Computed values

Task: estimate the DFT (LDA) result for a sheet of BiSbSe3 (+4.8% biaxial strain in its plane).
Answer: energy relative to the unstrained cell 35.29 meV/atom and mean in-plane stress, positive in tension 3.739 N/m

Task: estimate the DFT-PBEsol result for HfSnSiGeO<sub>8</sub> (#119).
Answer: formation energy -2.42 eV/atom

Task: estimate the DFT-r2SCAN result for cubic Sc<sub>2</sub>O<sub>3</sub> (remark: doubtful).
Answer: hole mass (harmonic mean over directions) 1.726 m_e

Task: estimate the DFT-r2SCAN result for AlSb (#205) (remark: doubtful: it includes the strain energy of another functional's geometry).
Answer: energy relative to the P1 structure -251.5 meV/atom

Task: estimate the DFT (LDA) result for Ti4C3N (Pm-3m).
Answer: formation energy -1.27 eV/atom

Task: estimate the DFT (LDA) result for AgSnAs (#131) (remark: doubtful: it includes the strain energy of another functional's geometry).
Answer: formation energy 0.31 eV/atom

Q: What does PBE+D3(BJ) give for AlB<sub>2</sub>Sb<sub>3</sub> (#187)?
A: The volume is 21.9 Å³/atom.

Q: What does DFT-PBE give for ordered Hf<sub>0.75</sub>Zr<sub>0.25</sub>O<sub>2</sub> (#115) ((001) biaxial strain, ε<sub>∥</sub> = +2.4%, ε<sub>⊥</sub> = 0)?
A: The energy relative to the unstrained cell is 21.85 meV/atom and the mean in-plane stress, positive in tension is 12.67 GPa.

Q: What does r2SCAN+D3(BJ) give for ordered In<sub>0.25</sub>Ga<sub>0.75</sub>Se<sub>0.625</sub>S<sub>0.375</sub> (#156) ((0001) plane strained biaxially by -2.25%)?
A: The volume is 23.7 Å³/atom.

Q: What does vdW-DF give for CaCu5-type LaNi<sub>5</sub> (#191) (pressurized to 8 GPa)?
A: The calculated band gap is 0.00 eV.
In experiments on LaNi5 (Haucke compound, P6/mmm) at ambient pressure, the band gap is 0 eV (a metal, no gap).

Task: estimate the GW (G₀W₀@LDA) result for SnPtS<sub>4</sub> (#156) ((0001) plane strained biaxially by +0.8%).
Answer: calculated smallest direct gap 2.051 eV

Q: What does PBE+U give for Cs<sub>2</sub>Fe<sub>4</sub>GeO<sub>9</sub> (#5)?
A: The largest spin moment on one atom is 4.150 μB.

Q: What does revPBE give for B<sub>6</sub>Sb<sub>5</sub>N (#157)?
A: The calculated smallest direct gap is 0.725 eV.

Task: estimate the DFT-r2SCAN result for AuIn<sub>2</sub> (#164).
Answer: bulk modulus 47 GPa

Task: estimate the DFT-PBEsol result for chalcopyrite BeSnAs2 (I-42d) (+0.5% uniaxial strain along [110]).
Answer: lattice constant a 5.593 Å, lattice constant c 11.23 Å, density 5.249 g/cm³, mean distance to the nearest neighbour 2.347 Å, shortest distance from As to its first shell of neighbours 2.257 Å and longest distance from As to its first shell of neighbours 2.261 Å

Task: estimate the DFT (LDA) result for SnPbGe2 (P-4m2) (-0.75% uniaxial strain along [100]).
Answer: energy relative to the unstrained cell 0.364 meV/atom and uniaxial stress, positive in tension -0.589 GPa